{"formula": "excess fluorine atom in a-WN", "case": "zero-point energy omitted, average of the model structures", "xc": "r2SCAN", "remark": "not checked against measurements; a cell of the glass isn't fully settled; a learned potential made the glass", "solution energy per atom at the energetically most favourable site, relative to F2(g) [eV]": -2.82}
{"formula": "excess nitrogen atom in a-Ta36Si14N50", "case": "zero-point energy omitted, average of the model structures", "xc": "RPBE on rescaled r2SCAN geometries", "remark": "not checked against measurements; the glass itself settled at a site, which makes this unsure; a cell of the glass isn't fully settled; a learned potential made the glass", "solution energy per atom at the energetically most favourable site, relative to N2(g) [eV]": -1.15}
{"formula": "excess nitrogen atom in a-Ti37Al27C36", "case": "in one cell, at the most stable site, with nearby atoms Al 1.92, Al 1.93, Ti 2.13, Ti 2.15, Ti 2.20 Å away, without zero-point energy", "xc": "RPBE on rescaled r2SCAN geometries", "remark": "not checked against measurements; a learned potential made the glass", "solution energy per atom at the energetically most favourable site, relative to N2(g) [eV]": -1.11}
{"formula": "excess fluorine atom in a-Mo2C", "case": "one simulated sample, most stable site, local environment of Mo at 2.15, 2.16 and 2.37 Å, neglecting zero-point motion", "xc": "RPBE on rescaled r2SCAN geometries", "remark": "not checked against measurements; a site's energy may be too low, if the glass itself settled; a most stable site has a host atom moved to another place, and a lower one may have been missed; a learned potential made the glass", "solution energy per atom at the energetically most favourable site, relative to F2(g) [eV]": -1.60}
{"formula": "excess chlorine atom in a-Ru50Ta50", "case": "zero-point energy omitted, average of the model structures", "xc": "PBEsol on rescaled r2SCAN geometries", "remark": "not checked against measurements; a site's energy may be too low, if the glass itself settled; a learned potential made the glass", "solution energy per atom at the energetically most favourable site, relative to Cl2(g) [eV]": 0.56}
{"formula": "excess fluorine atom in a-WSi2", "case": "zero-point energy omitted, average of the model structures", "xc": "PBEsol on rescaled r2SCAN geometries", "remark": "not checked against measurements; a cell of the glass isn't fully settled; a most stable site has a host atom moved to another place, and a lower one may have been missed; a learned potential made the glass", "solution energy per atom at the energetically most favourable site, relative to F2(g) [eV]": -2.37}
{"formula": "an extra H atom in amorphous WN", "case": "mean over cells, without zero-point energy", "xc": "r2SCAN", "remark": "not checked against measurements; a learned potential made the glass", "solution energy per atom at the energetically most favourable site, relative to H2(g) [eV]": -0.35}
{"formula": "excess chlorine atom in a-Ti37Al27C36", "case": "one simulated sample, most stable site, local environment of Ti at 2.45, 2.48 and 2.57 Å, neglecting zero-point motion", "xc": "PBEsol on rescaled r2SCAN geometries", "remark": "not checked against measurements; a site's energy may be too low, if the glass itself settled; a most stable site has a host atom moved to another place, and a lower one may have been missed; a learned potential made the glass", "solution energy per atom at the energetically most favourable site, relative to Cl2(g) [eV]": -0.56}